Calculated properties

formula	system	theory	remark	defect formation energy, q = +1 [eV]
Cl_O in amorphous Ga-Zn oxide (Ga:Zn = 5:1)	at an O site originally bonded to Ga at 1.79 Å, Ga at 1.88 Å, Ga at 1.91 Å, Fermi level at the conduction band minimum, against ½Cl2 and ½O2	DFT-r2SCAN	a learned potential made the glass; not checked against measurements; one site in one model	3.05